When H2O adsorbed on a full inhibitor layer of bis(dimethylamino)dimethylsilane (bound by SiMe2(NMe2)2 → SiC4H12N* + C2H6N*; 1.3 per nm²) on bare C54 TiSi2(001) surface (1.57 nm² of surface per supercell) is calculated with RPBE//r²SCAN+rVV10 (remark: r2SCAN+rVV10 missed its lab check on layers' densities and losses; the slab has a lower form), the adsorption energy for molecular (undissociated) adsorption, negative if favourable is -0.09 eV.

When MoCl5 adsorbed on TiN(111) capped with a complete F layer in place of the next N layer (0.93 nm² of surface per supercell) is calculated with r²SCAN+rVV10 (remark: not checked against measurements), the adsorption energy for molecular (undissociated) adsorption, negative if favourable is -0.86 eV.

We ran r²SCAN+rVV10 on H2 adsorbed on β-Si3N4(0001) with 6.0 OH and 6.0 NH per nm², carrying the product of O-H* + Ru(dmpd)2 → O-Ru(dmpd)* + Hdmpd (1.50 nm² of surface per supercell) (remark: the precursor's own reaction is doubtful; the slab has a lower form) and found that its shortest hydrogen–ruthenium distance, from the molecule to the surface is 1.68 angstrom, its maximum H-H bond elongation in the molecule upon adsorption is 18 % and its Bader charge of the adsorbate is -0.02 e.

We ran RPBE//r²SCAN+rVV10 on the reaction C4H10O3P* + H2O → BuPO3H2 + OH* at a full inhibitor layer of butylphosphonic acid (bound by BuPO3H2 → PC4H10O3* + ½ H2; 4.8 per nm²) on bare Pt(111) surface (1.67 nm² of surface per supercell) (remark: r2SCAN+rVV10 missed its lab check on layers' densities and losses) and found that its reaction energy from the separated reactants to the adsorbed products is 1.08 eV.

When H2 adsorbed on amorphous HfO2 with 6.7 OH per nm², carrying the product of O-H* + WF6 → O-WF5* + HF (1.19 nm² surface unit cell, gas-phase pressure of 10 Pa) is calculated with transition-state theory on HSE06-D3(BJ)//r²SCAN+rVV10 (remark: not checked against measurements; one patch of a glass that a learned potential made; the precursor's own reaction is doubtful), the log10(θ) at adsorption-desorption equilibrium for the intact molecule, 250 °C, reactions ignored is -7.8.

We ran r²SCAN+rVV10 on the reaction C8H11O3Si* + H2 → C8H12O3Si + H* at a full inhibitor layer of trimethoxy(phenyl)silane (bound by SiPh(OMe)3 + H* → SiC8H11O2* + CH4O; 1.8 per nm²) on amorphous Al2O3 with 7.2 OH per nm² (1.11 nm² cell) (remark: one patch of a glass that a learned potential made; other bonds change too; the slab has a lower form) and found that its length of the H-Al bond created by the reaction, measured in the product is 1.69 angstrom.

When the reaction HfCl4 → HfCl3* + Cl* at a full inhibitor layer of acetic acid (bound by AcOH → C2H3O2* + ½ H2; 6.7 per nm²) on bare Cu(111) (1.48 nm² cell, gas at 10 Pa) is calculated with transition-state theory on r²SCAN+rVV10 (remark: not checked against measurements; from a constrained structure, not a true saddle; the inhibitors move aside, over an unknown barrier; the top may be a constrained point on the way into the layer; with estimated vibrations), the log10 of the reverse rate constant in s⁻¹ at 250 °C is -2.6.

We ran optB88-vdW//r²SCAN+rVV10 on the reaction Ta(NtBu)(NMe2)3 → C10H26N4Ta* + H* (by C-H scission; Ta(NtBu)(NMe2)3 = (tert-butylimido)tris(dimethylamido)tantalum) at a full inhibitor layer of butanethiol (bound by BuSH → C4H9S* + ½ H2; 5.9 per nm²), less one molecule per cell, on bare Mo(110) surface (1.54 nm² of surface per supercell) (remark: not checked against measurements; from a constrained structure, not a true saddle; its electronic state is in doubt) and found that its barrier height measured from the adsorbed state is 3.87 eV.

When the reaction HfCp2Cl2 → C10H9Cl2Hf* + H* (by C-H scission; HfCp2Cl2 = dichlorobis(cyclopentadienyl)hafnium) at a full inhibitor layer of butanethiol (bound by BuSH → C4H9S* + ½ H2; 6.1 per nm²), less one molecule per cell, on bare W(110) (1.48 nm² cell) is calculated with rev-vdW-DF2//r²SCAN+rVV10 (remark: not checked against measurements; the inhibitors move aside, over an unknown barrier; the reference layer relaxed to a lower form), the transition-state energy relative to the separated reactants is 2.28 eV, the barrier height measured from the adsorbed state is 2.83 eV, the inhibitor-induced shift in transition-state energy (inhibited minus uninhibited surface, each at its best site) is 4.15 eV and the reaction energy from the separated reactants to the adsorbed products is 1.50 eV.

When MoCl5 adsorbed on a full inhibitor layer of trimethoxy(propyl)silane (bound by Si(nPr)(OMe)3 + H* → SiC5H13O2* + CH4O; 2.3 per nm²), less one molecule per cell, on hydroxylated monoclinic ZrO2(-111) facet bearing 4.5 bridging OH groups per square nanometer (1.33 nm² of surface per supercell) is calculated with transition-state theory on r²SCAN+rVV10 (remark: not checked against measurements; with estimated vibrations), the Arrhenius desorption activation energy of the intact molecule at 400 °C is 1.49 eV, the log₁₀ of the Arrhenius prefactor for desorption of the intact molecule, in s⁻¹, at 400 °C is 17.8, the decadic logarithm of the molecular desorption rate constant in s⁻¹ at 250 °C is 3.4, the decadic logarithm of the molecular desorption rate constant in s⁻¹ at 400 °C is 6.6 and the decadic logarithm of the molecular desorption rate constant in s⁻¹ at 550 °C is 8.6.

We ran HSE06-D3(BJ)//r²SCAN+rVV10 on Mo(CO)6 adsorbed on a full inhibitor layer of (dimethylamino)dimethyl(octyl)silane (bound by SiMe2(nOct)(NMe2) + H* → SiC10H23* + C2H7N; 2.8 per nm²), less one molecule per cell, on amorphous SiO2 with 4.1 OH/nm² (1.45 nm² of surface per supercell) (remark: not checked against measurements; a better pose may have been missed; one patch of a glass that a learned potential made; the reference layer relaxed to a lower form; the slab has a lower form) and found that its adsorption energy for molecular (undissociated) adsorption, negative if favourable is -0.55 eV.

We ran transition-state theory on optB88-vdW//r²SCAN+rVV10 on the reaction Ru(chd)(CO)3 → Ru(chd)(CO)2* + CO (Ru(chd)(CO)3 = tricarbonyl(1,3-cyclohexadiene)ruthenium) on disordered RuO2 layer on Ru(0001), with 3.8 OH per nm² (a model of ruthenium's native oxide) (1.57 nm² surface unit cell, gas-phase pressure of 10 Pa) (remark: r2SCAN+rVV10 missed its lab check on sticking probabilities; a lower, reacted state exists; a structure isn't fully relaxed; its electronic state is in doubt; one patch of a glass that a learned potential made; other bonds change too; with estimated vibrations) and found that its Arrhenius activation energy referenced to the adsorbed state at 250 °C is 0.87 eV, its log10 of the surface reaction rate constant relative to the adsorbed state, k in s⁻¹, T = 250 °C is 3.6, its log10 of the reverse rate constant in s⁻¹ at 250 °C is 11.5 and its log10 of the reactive sticking coefficient at 250 °C is -5.1.

We ran transition-state theory on r²SCAN+rVV10 on the reaction Ru(tmm)(CO)3 → Ru(tmm)(CO)2* + CO* (Ru(tmm)(CO)3 = tricarbonyl(trimethylenemethane)ruthenium) at a full inhibitor layer of (tert-butyl)(dimethylamino)dimethylsilane (bound by SiMe2(tBu)(NMe2) → SiC8H20N* + ½ H2; 1.9 per nm²), less one molecule per cell, on bare Ru(0001) surface (1.57 nm² surface unit cell, gas-phase pressure of 10 Pa) (remark: not checked against measurements; an unconfirmed saddle; with estimated vibrations) and found that its base-10 logarithm of the per-site net rate in s⁻¹ at 150 °C, assuming no competing reactions is 4.2, its base-10 logarithm of the per-site net rate in s⁻¹ at 250 °C, assuming no competing reactions is 4.2 and its base-10 logarithm of the per-site net rate in s⁻¹ at 350 °C, assuming no competing reactions is 4.1.

When the reaction Mo(PhEt)* + H2 → MoH(PhEt·H)* on amorphous WO3 with 4.1 OH per nm² (a model of tungsten's native oxide), carrying the product of Mo(PhEt)2 → Mo(PhEt)* + PhEt (1.46 nm² of surface per supercell) is calculated with r²SCAN+rVV10 (remark: one patch of a glass that a learned potential made; the precursor's own reaction is doubtful), the partial charge of the reacting Mo atom at the transition state from Bader analysis is 1.73 e and the partial charge of the reacting C atom at the transition state from Bader analysis is 0.03 e.

When the reaction Mo(cht)(CO)2* + H2 → MoH(CO)2(cht·H)* (and then MoC9H10O2 leaves to the gas) on AlN(0001), with NH2 on three in four of the top Al atoms and NH3 on the rest, carrying the product of Mo(cht)(CO)3 → Mo(cht)(CO)2* + CO (1.00 nm² of surface per supercell) is calculated with rev-vdW-DF2//r²SCAN+rVV10 (remark: not checked against measurements; the polar slab has an unscreened field), the barrier height measured from the adsorbed state is 1.55 eV, the transition-state energy relative to the separated reactants is 1.45 eV, the reaction energy from the separated reactants to the adsorbed products is 0.16 eV, the energy of the separated products relative to the separated reactants is 0.72 eV and the by-product desorption energy is 0.57 eV.

When the reaction Ru(tmm)(CO)3 → Ru(tmm)(CO)2* + CO (Ru(tmm)(CO)3 = tricarbonyl(trimethylenemethane)ruthenium) at a full inhibitor layer of ethanol (bound by EtOH + OH* → C2H5O* + H2O; 3.4 per nm²) on amorphous MoO3 slab with a surface OH density of 4.1 per nm², modeling the native oxide on molybdenum (1.46 nm² surface unit cell, gas-phase pressure of 10 Pa) is calculated with transition-state theory on rev-vdW-DF2//r²SCAN+rVV10 (remark: not checked against measurements; from a constrained structure, not a true saddle; one patch of a glass that a learned potential made; with estimated vibrations), the log10 of the surface reaction rate constant relative to the adsorbed state, k in s⁻¹, T = 250 °C is -3.1.

We ran transition-state theory on r²SCAN+rVV10 on the reaction O-H* + HfCl4 → O-HfCl3* + HCl on hydroxylated rutile SnO2(110), with 4.7 terminal OH and 4.7 bridging OH per nm² (1.29 nm² cell, gas at 10 Pa) (remark: this method missed its lab check on sticking probabilities; sensitive to the slab's thickness) and found that its base-10 logarithm of the per-site net rate in s⁻¹ at 150 °C, assuming no competing reactions is 2.3, its base-10 logarithm of the per-site net rate in s⁻¹ at 250 °C, assuming no competing reactions is 3.8, its base-10 logarithm of the per-site net rate in s⁻¹ at 350 °C, assuming no competing reactions is 4.1 and its base-10 logarithm of the per-site net rate in s⁻¹ at 450 °C, assuming no competing reactions is 4.0.

We ran rev-vdW-DF2//r²SCAN+rVV10 on the reaction Si-H* + MoCl5 → Si-Cl* + MoHCl4 on Si(100)-2×1 fully covered by H–Si–Si–OH dimers with the same orientation along the row (1.18 nm² of surface per supercell) (remark: r2SCAN+rVV10 missed its lab check on barriers; a lower path may exist) and found that its transition-state energy relative to the separated reactants is -0.26 eV.

We ran r²SCAN+rVV10 on the reaction Hf(NMe2)4 → C8H23HfN4* + H* (by C-H scission; Hf(NMe2)4 = tetrakis(dimethylamido)hafnium) at a full inhibitor layer of (dimethylamino)trimethylsilane (bound by SiMe3(NMe2) → SiC5H14N* + ½ H2; 2.0 per nm²), less one molecule per cell, on bare Rh(111) surface (0.99 nm² of surface per supercell) (remark: r2SCAN+rVV10's magnetism here may be an artefact) and found that its reacting C-H distance at the transition state is 1.51 angstrom, its reacting H-Rh distance at the transition state is 1.61 angstrom and its reacting C-Rh distance at the transition state is 2.32 angstrom.

We ran HSE06-D3(BJ)//r²SCAN+rVV10 on the reaction O-H* + Ru(tmm)(CO)3 → O-Ru(CO)3(tmm·H)* (Ru(tmm)(CO)3 = tricarbonyl(trimethylenemethane)ruthenium) at a full inhibitor layer of aniline (bound by aniline + OH* → C6H6N* + H2O; 4.3 per nm²), less one molecule per cell, on amorphous InGaZnO4 with 6.9 OH/nm² (1.16 nm² of surface per supercell) (remark: not checked against measurements; one patch of a glass that a learned potential made; the slab has a lower form) and found that its transition-state energy relative to the separated reactants is 1.60 eV, its barrier height measured from the adsorbed state is 2.31 eV and its inhibitor-induced shift in transition-state energy (inhibited minus uninhibited surface, each at its best site) is 1.25 eV.